Simulation summary

two-atom system of uncharged Ga and Tc in free space, lowest state found, impact parameter b = 0, vs. Ecm | scalar-relativistic r2SCAN (remark: not checked against measurements) | r_min at 300 eV 0.837 Å | r_min at 1000 eV 0.613 Å | r_min at 3000 eV 0.4401 Å
an isolated pair of neutral S and Tl atoms, lowest electronic state found, head-on collision, by centre-of-mass energy | scalar-relativistic PBE0 (remark: not checked against measurements) | r_min at 300 eV 0.848 Å | r_min at 1000 eV 0.609 Å | r_min at 3000 eV 0.4256 Å
two-atom system of uncharged Ne and Br in free space, lowest state found, impact parameter b = 0, vs. Ecm | scalar-relativistic PBE0 (remark: not checked against measurements) | r_min at 1 eV 2.070 Å | r_min at 3 eV 1.781 Å | r_min at 10 eV 1.448 Å | r_min at 30 eV 1.147 Å | r_min at 100 eV 0.879 Å | r_min at 300 eV 0.667 Å
an isolated pair of neutral Be and Hg atoms, lowest electronic state found, head-on collision, by centre-of-mass energy | scalar-relativistic r2SCAN (remark: not checked against measurements) | r_min at 1000 eV 0.4003 Å | r_min at 3000 eV 0.256 Å
two-atom system of uncharged Ne and Lu in free space, lowest state found, impact parameter b = 0, vs. Ecm | scalar-relativistic CCSD(T) (remark: not checked against measurements; less sure, as one determinant describes the pair poorly) | r_min at 100 eV 0.934 Å
an isolated pair of neutral H and Y atoms, lowest electronic state found, head-on collision, by centre-of-mass energy | scalar-relativistic ωB97M-V (remark: not checked against measurements) | r_min at 1 eV 1.268 Å | r_min at 3 eV 1.173 Å | r_min at 10 eV 0.979 Å | r_min at 30 eV 0.754 Å | r_min at 100 eV 0.518 Å | r_min at 300 eV 0.3258 Å
two-atom system of uncharged N and Ag in free space, lowest state found, impact parameter b = 0, vs. Ecm | scalar-relativistic LDA (remark: not checked against measurements) | r_min at 1000 eV 0.4347 Å | r_min at 3000 eV 0.281 Å
two-atom system of uncharged Fe and Rh in free space, lowest state found, impact parameter b = 0, vs. Ecm | scalar-relativistic LDA (remark: not checked against measurements) | r_min at 1000 eV 0.600 Å | r_min at 3000 eV 0.4232 Å
two-atom system of uncharged Rh and Ag in free space, lowest state found, impact parameter b = 0, vs. Ecm | scalar-relativistic MP2 (remark: not checked against measurements) | r_min at 1 eV 1.974 Å | r_min at 3 eV 1.871 Å | r_min at 10 eV 1.664 Å | r_min at 30 eV 1.436 Å | r_min at 100 eV 1.173 Å | r_min at 300 eV 0.928 Å
an isolated pair of neutral Si and Tc atoms, lowest electronic state found, head-on collision, by centre-of-mass energy | scalar-relativistic ωB97M-V (remark: not checked against measurements) | r_min at 1000 eV 0.522 Å | r_min at 3000 eV 0.3518 Å
neutral Re atom interacting with a second neutral Re atom in vacuum, lowest state found, impact parameter b = 0, vs. Ecm | scalar-relativistic ωB97M-V (remark: not checked against measurements) | r_min at 300 eV 0.985 Å | r_min at 1000 eV 0.762 Å | r_min at 3000 eV 0.580 Å
an isolated pair of neutral Li and Au atoms, lowest electronic state found, head-on collision, by centre-of-mass energy | scalar-relativistic MP2 (remark: not checked against measurements) | r_min at 1000 eV 0.358 Å | r_min at 3000 eV 0.2238 Å
an isolated pair of neutral Kr and Pb atoms, lowest electronic state found, head-on collision, by centre-of-mass energy | scalar-relativistic CCSD(T) (remark: not checked against measurements) | r_min at 300 eV 0.978 Å | r_min at 1000 eV 0.723 Å | r_min at 3000 eV 0.524 Å
two-atom system of uncharged Be and Se in free space, lowest state found, impact parameter b = 0, vs. Ecm | scalar-relativistic MP2 (remark: not checked against measurements) | r_min at 1 eV 1.427 Å | r_min at 3 eV 1.359 Å | r_min at 10 eV 1.210 Å | r_min at 30 eV 0.993 Å | r_min at 100 eV 0.715 Å | r_min at 300 eV 0.511 Å
two-atom system of uncharged O and Ir in free space, lowest state found, impact parameter b = 0, vs. Ecm | scalar-relativistic Hartree-Fock (remark: not checked against measurements; lacks spin-orbit coupling, which matters here) | r_min at 1 eV 1.479 Å | r_min at 3 eV 1.402 Å | r_min at 10 eV 1.261 Å | r_min at 30 eV 1.090 Å | r_min at 100 eV 0.875 Å
two-atom system of uncharged Cr and Hf in free space, lowest state found, impact parameter b = 0, vs. Ecm | scalar-relativistic r2SCAN (remark: not checked against measurements; lacks spin-orbit coupling, which matters here) | r_min at 1 eV 1.711 Å | r_min at 3 eV 1.613 Å | r_min at 10 eV 1.448 Å | r_min at 30 eV 1.260 Å | r_min at 100 eV 1.034 Å
two-atom system of uncharged Na and Co in free space, lowest state found, impact parameter b = 0, vs. Ecm | scalar-relativistic MP2 (remark: not checked against measurements; less sure, as one determinant describes the pair poorly) | r_min at 3000 eV 0.2737 Å
two-atom system of uncharged Ni and Rb in free space, lowest state found, impact parameter b = 0, vs. Ecm | scalar-relativistic MP2 (remark: not checked against measurements; less sure, as one determinant describes the pair poorly; far from CCSD(T), as second order isn't enough) | r_min at 3 eV 1.683 Å
two-atom system of uncharged O and Na in free space, lowest state found, impact parameter b = 0, vs. Ecm | scalar-relativistic LDA (remark: not checked against measurements) | r_min at 1 eV 1.375 Å | r_min at 3 eV 1.302 Å | r_min at 10 eV 1.142 Å | r_min at 30 eV 0.891 Å | r_min at 100 eV 0.643 Å | r_min at 300 eV 0.463 Å
two-atom system of uncharged B and N in free space, lowest state found, impact parameter b = 0, vs. Ecm | scalar-relativistic r2SCAN (remark: not checked against measurements) | r_min at 1 eV 0.973 Å | r_min at 3 eV 0.938 Å | r_min at 10 eV 0.853 Å | r_min at 30 eV 0.723 Å | r_min at 100 eV 0.520 Å | r_min at 300 eV 0.3308 Å
an isolated pair of neutral Mn and Cs atoms, lowest electronic state found, head-on collision, by centre-of-mass energy | scalar-relativistic Hartree-Fock (remark: not checked against measurements) | r_min at 1 eV 3.086 Å | r_min at 3 eV 2.432 Å | r_min at 10 eV 1.903 Å | r_min at 30 eV 1.489 Å | r_min at 100 eV 1.141 Å | r_min at 300 eV 0.879 Å
an isolated pair of neutral Ar and Mn atoms, lowest electronic state found, head-on collision, by centre-of-mass energy | scalar-relativistic CCSD(T) (remark: not checked against measurements) | r_min at 1000 eV 0.4807 Å | r_min at 3000 eV 0.3213 Å
two-atom system of uncharged V and Sb in free space, lowest state found, impact parameter b = 0, vs. Ecm | scalar-relativistic Hartree-Fock (remark: not checked against measurements) | r_min at 1000 eV 0.612 Å | r_min at 3000 eV 0.4283 Å
two-atom system of uncharged Kr and Rb in free space, lowest state found, impact parameter b = 0, vs. Ecm | scalar-relativistic PBE0 (remark: not checked against measurements) | r_min at 1000 eV 0.627 Å | r_min at 3000 eV 0.4427 Å
an isolated pair of neutral Ti and Os atoms, lowest electronic state found, head-on collision, by centre-of-mass energy | scalar-relativistic MP2 (remark: not checked against measurements; lacks spin-orbit coupling, which matters here) | r_min at 100 eV 1.037 Å
two-atom system of uncharged In and Tl in free space, lowest state found, impact parameter b = 0, vs. Ecm | scalar-relativistic LDA (remark: not checked against measurements) | r_min at 300 eV 1.023 Å | r_min at 1000 eV 0.767 Å | r_min at 3000 eV 0.564 Å
two-atom system of uncharged K and Ta in free space, lowest state found, impact parameter b = 0, vs. Ecm | scalar-relativistic Hartree-Fock (remark: not checked against measurements; lacks spin-orbit coupling, which matters here) | r_min at 1 eV 2.619 Å | r_min at 3 eV 2.160 Å | r_min at 10 eV 1.748 Å | r_min at 30 eV 1.428 Å | r_min at 100 eV 1.103 Å
two-atom system of uncharged O and Hf in free space, lowest state found, impact parameter b = 0, vs. Ecm | scalar-relativistic CCSD(T) (remark: not checked against measurements) | r_min at 300 eV 0.671 Å | r_min at 1000 eV 0.473 Å | r_min at 3000 eV 0.3219 Å
two-atom system of uncharged K and Ni in free space, lowest state found, impact parameter b = 0, vs. Ecm | scalar-relativistic LDA (remark: not checked against measurements) | r_min at 1000 eV 0.501 Å | r_min at 3000 eV 0.3343 Å
two-atom system of uncharged Nb and Ba in free space, lowest state found, impact parameter b = 0, vs. Ecm | scalar-relativistic MP2 (remark: not checked against measurements; less sure, as one determinant describes the pair poorly) | r_min at 1000 eV 0.712 Å
two-atom system of uncharged In and Bi in free space, lowest state found, impact parameter b = 0, vs. Ecm | scalar-relativistic r2SCAN (remark: not checked against measurements) | r_min at 300 eV 1.039 Å | r_min at 1000 eV 0.778 Å | r_min at 3000 eV 0.571 Å
an isolated pair of neutral Ni and La atoms, lowest electronic state found, head-on collision, by centre-of-mass energy | scalar-relativistic MP2 (remark: not checked against measurements) | r_min at 300 eV 0.859 Å | r_min at 1000 eV 0.635 Å | r_min at 3000 eV 0.4555 Å